Computed values

We ran transition-state theory on r2SCAN+rVV10 (no better than guessing on published processes) on the initial uptake of tricarbonyl(trimethylenemethane)ruthenium after the inhibitor bis(dimethylamino)dimethylsilane (100 Pa; a full layer wherever it stays) on bare Co(0001) versus methylated amorphous SiO2 (a model of SiOCH), with 2.8 Si-CH3 and 1.4 OH per nm² (precursor at 10 Pa) (remark: this method missed its lab check on sticking probabilities; first steps on ideal surfaces, not a film's selectivity; one patch of a glass that a learned potential made; the limits are for a further step that takes 1 s or no time; the slab may have a lower form; this approach missed its lab check on selectivity; uptake on Co(0001) may be too high; uptake on SiOCH may be too high) and found that its lower limit of log10 of the uptake-rate ratio Co(0001)/SiOCH at 150 °C is 20.5 and its upper limit of the common logarithm of the uptake rate on Co(0001) divided by that on SiOCH, 150 °C is 21.8.